DFT results

With r²SCAN, we obtain for TiW₂Co [Imm2, #44] a lowest optical phonon frequency at Γ (imaginary shown as negative) of 142.9 cm⁻¹.
Calculations on SrZnAs [C2/m] (on the lattice of SrZnP) with r²SCAN yield a lowest optical phonon frequency at Γ (imaginary shown as negative) of 97.13 cm⁻¹.
Calculations on LaScZn2 [P4/mmm] with BEEF-vdW yield a lowest optical phonon frequency at Γ (imaginary shown as negative) of 106.2 cm⁻¹.
With GGA-PBEsol, we obtain for Cd₃ZnS₂Te₂ [P3m1, #156] (P = 1.5 GPa) a lowest optical phonon frequency at Γ (imaginary shown as negative) of 20.88 cm⁻¹.